Simulation summary

Calculations on TiV₂Mn (#216) with PBE yield a calculated band gap of 0.00 eV.